TaSeSI<sub>2</sub>, nanosheet; PBE0@PBE; conduction band minimum below the vacuum level: 2.85 eV
tetragonal HfO<sub>2</sub>(100) surface, slab thickness = 3.6 Å; HSE06@PBE; conduction band minimum below the vacuum level: 1.59 eV; vs measured: HfO2 (phase not stated): electron affinity 2.7 eV